When Mg4P6ON12 (I-43m) (absolute temperature 600 K) is calculated with r2SCAN meta-GGA, the four phonon percent of heat carrying phonons scattering is 5 and the tunnelling percent of conductivity is 4.